formula  case  theory  remark  net areal density of Mo atoms added per cycle at 300 °C [atoms/nm²]  net areal density of Mo atoms added per cycle at 400 °C [atoms/nm²]
Mo growth on Mo(321) by thermal ALD, half-cycle A: MoCl4, half-cycle B: B2H6  doses: 10 Pa for 2 s then 100 Pa for 10 s, with 5 s purges  a mean-field microkinetic model on rev-vdW-DF2 (worse than guessing on published processes)  this model missed its lab check; every site acts as a step edge in the model; saturation is unsure, as dense layers rebuild the surface; self-limited growth, with solid MoB favoured  4.9  7.9